ωB97M-V//ωB97X-D3(BJ) run on the gas-phase reaction CH3CH2SH + SiH(NH2)3 → H2 + Si(NH2)3(SCH2CH3), second reactant: a molecular model of a hydride on nitride; surface modeled: silicon nitride (remark: not checked against measurements) finished: reaction enthalpy at 298 K = -55.0 kJ/mol, Gibbs energy of reaction at 100 °C and 1 bar = -32.2 kJ/mol, Gibbs energy of reaction at 200 °C and 1 bar = -25.9 kJ/mol, Gibbs energy of reaction at 300 °C and 1 bar = -20.0 kJ/mol, Gibbs energy of reaction at 400 °C and 1 bar = -14.2 kJ/mol